Computed values

When Ta2VPd9 (P-3m1) is calculated with PBEsol, the energy of mixing from VPd3 and TaPd3 in the Pm-3m structure is -60.42 meV/atom, the Poisson's ratio (Hill average) is 0.315, the longitudinal speed of sound in a polycrystal is 5.196 km/s, the transverse speed of sound in a polycrystal is 2.702 km/s and the elastic Debye temperature is 366.8 K.
When YTiB4 (Pmmm) is calculated with PBEsol, the bulk modulus is 207 GPa.
We ran HSE06 on LiAgO (Cmmm) and found that its elastic Debye temperature is 371.4 K.
When B5N4P (I-4) is calculated with GFN1-xTB (tight binding), the elastic constant C13 is 172.9 GPa, the elastic constant C33 is 580.8 GPa, the elastic constant C44 is 320.7 GPa, the Poisson's ratio (Hill average) is 0.164, the Vickers hardness (empirical estimate) is 40.40 GPa and the longitudinal speed of sound in a polycrystal is 14.12 km/s.
We ran PBEsol on Cd2HgZnSe4 (P3m1) (using the Cd2HgZnS4 cell parameters) and found that its calculated smallest direct gap is 0.336 eV.
When ZrAgAl2 (P4/mmm) (using the ZrCuAl2 cell parameters) is calculated with PBEsol, the resistivity times mean free path, ρλ (in the basal plane) is 15.80 10⁻¹⁶ Ω m² and the resistivity times mean free path, ρλ (along c) is 10.55 10⁻¹⁶ Ω m².
When YZn3As3 (P63/mmc) is calculated with PBEsol, the lowest optical phonon at the zone centre (negative if imaginary) is -35.94 cm⁻¹.
When ScZr2MgN (P4/mmm) (+0.8% (001) biaxial strain) is calculated with HSE06, the calculated band gap is 0.00 eV.